Formula & Symmetry & System & Method & Result \\
\hline
La$_{2}$MgZnN (lanthanum magnesium zinc nitride) & P4/mmm & at 3 gigapascals & DFT-LDA & lowest zone-centre optic mode frequency (negative when imaginary) 46.47 cm^-1 \\
ScZr$_{2}$MgN (scandium zirconium magnesium nitride) & P4/mmm & +1.6% equibiaxial strain in (001) & HSE06 hybrid DFT & calculated VBM–CBM gap 0.00 eV \\